[RPBE ΔSCF on r2SCAN+rVV10 geometries] 0.5 ML O(3-fold hollow)/Mo(110)-(2×1), surface Mo atom (bonded to 2 O and 10 Mo, and to O of the adsorbate; 1.1 Å below the adsorbate-free surface's top heavy atom) beside intact adsorbed MeOH, 0.89 nm⁻² coverage: Mo 3d5/2 core-level binding energy relative to EF (calibrated against one experimental peak) = 228.32 eV, Mo 3d5/2 chemical shift referenced to the substrate's own Mo 3d5/2 line = 0.42 eV